Computed values

compound  symmetry  method  bulk modulus B0 [GPa]
orthorhombic Zn2Cd2S3Se  Pmm2  DFT-PBEsol  66